Compound  Space group  System  Method  Result
rhombohedral CaGeSe₂O₈  R3̄m  -  MACE-MPA-0 (machine-learned potential)  ΔHf -1.25 eV atom⁻¹
trigonal Ni₄In₃Sn₂Sb  P3m1  -2.4% biaxial strain in the (0001) plane  DFT (r2SCAN)  ε⊥ (normal to the (0001) plane) 2.581 %